amorphous Hf60Y34Si6 oxide | r²SCAN+rVV10 (remark: a learned potential made the glass; this method failed its lab check; its conductivities tend to be low) | harmonic (Allen-Feldman) thermal conductivity at 100 K: 0.421 W m-1 K-1 | harmonic (Allen-Feldman) thermal conductivity at 150 K: 0.580 W m-1 K-1 | harmonic (Allen-Feldman) thermal conductivity at 200 K: 0.695 W m-1 K-1 | harmonic (Allen-Feldman) thermal conductivity at 250 K: 0.776 W m-1 K-1 | harmonic (Allen-Feldman) thermal conductivity at 400 K: 0.903 W m-1 K-1 | harmonic (Allen-Feldman) thermal conductivity at 500 K: 0.941 W m-1 K-1
a-Ge0.06As0.1Te0.76Se0.08 | r²SCAN+rVV10 (remark: a learned potential made the glass; this method failed its lab check; its conductivities tend to be low) | harmonic (Allen-Feldman) thermal conductivity at 100 K: 0.130 W m-1 K-1 | harmonic (Allen-Feldman) thermal conductivity at 150 K: 0.134 W m-1 K-1 | harmonic (Allen-Feldman) thermal conductivity at 200 K: 0.136 W m-1 K-1 | harmonic (Allen-Feldman) thermal conductivity at 250 K: 0.136 W m-1 K-1 | harmonic (Allen-Feldman) thermal conductivity at 400 K: 0.137 W m-1 K-1 | harmonic (Allen-Feldman) thermal conductivity at 500 K: 0.137 W m-1 K-1